Calculated properties

With DFT (r2SCAN), we obtain for Rh2AuSn2 [#127] a unscreened plasma energy of free electrons of 4.37 eV, a lowest plasmon of 12.15 eV, a sunlight absorbed by an opaque piece of 49 %, a daylight through a 10 nm film of 26 %, a width of hyperbolic range of 0.00 eV and a mean interband ε2 from 800 to 2500 nm of 21.
With DFT (r2SCAN), we obtain for Sc12AgAl3 [#123] a mean Bader charge (Sc) of 0.95 e, a mean Bader charge (Ag) of -2.47 e and a mean Bader charge (Al) of -2.39 e.
With DFT (r2SCAN), we obtain for NiRh2Pt9 [#123] a states at the Fermi level per eV per atom of its element (Ni 3d) of 1.45, a states at the Fermi level per eV per atom of its element (Rh 4d) of 1.50 and a states at the Fermi level per eV per atom of its element (Pt 5d) of 1.00.
Calculations on Ba2OsOF6 [#9] with DFT (r2SCAN) yield a hole mass (along c) of 1.4 m_e.
With r2SCAN+U+rVV10, we obtain for Ni(SO4)2 [#12] a mean Bader charge (Ni) of 1.56 e, a mean Bader charge (S) of 4.00 e and a mean Bader charge (O) of -1.19 e.
With DFT (r2SCAN), we obtain for YIrIn4 [Pmma] a colour CIELAB (L*) of 83, a colour CIELAB (a*) of -2, a colour CIELAB (b*) of 4 and a colour CIELAB (C*) of 4.
With r2SCAN+rVV10, we obtain for Sr2PdAs3 [Fmmm] a resistivity times mean free path along worst axis of 84.4 ×10⁻¹⁶ Ω m².
With DFT (r2SCAN), we obtain for PdPt2Ga6 [#164] a shear modulus of 21.5 GPa, a Young's modulus of 61.1 GPa, a Poisson ratio of 0.42, a density of 9.72 g/cm³, a hydrostatic bulk modulus of 126 GPa and a universal anisotropy index of 0.71.
With DFT (r2SCAN), we obtain for ScVRh4Ga2 [#123] a volume of 14.2 Å³/atom.
With hybrid DFT (HSE06), we obtain for CuFeSe2 [#111] a theoretical band gap of 1.33 eV.
With DFT (r2SCAN), we obtain for V7Rh6 [#166] a mean Bader charge (V) of 0.91 e and a mean Bader charge (Rh) of -1.06 e.
With DFT (r2SCAN), we obtain for Y2FeGe4 [#38] a largest spin moment within a sphere of 2.08 μB.
With r2SCAN+U, we obtain for AgCuF4 [#140] a volume of 12.2 Å³/atom.
With r2SCAN+rVV10, we obtain for Cu(NO3)2·6H2O [#2] an electron density of states mass of 19 m_e, an effective density of conduction states at 300 K of 2e+21 per cm³, a distance to the next conduction band of its spin of 1.31 eV, a hole density of states mass of 17 m_e, an effective density of valence states at 300 K of 1.8e+21 per cm³ and a distance to the next valence band of its spin of 0.66 eV.
With DFT (r2SCAN), we obtain for Zr2PdAu3Al2 [#156] a reflectance (450 nm) of 51 %, a reflectance (550 nm) of 48 %, a reflectance (633 nm) of 46 % and a reflectance (650 nm) of 45 %.
With DFT (r2SCAN), we obtain for Ni6Co3S8 [#44] a log moment slope with log volume of 3.10 and a hydrostatic bulk modulus of 92.5 GPa.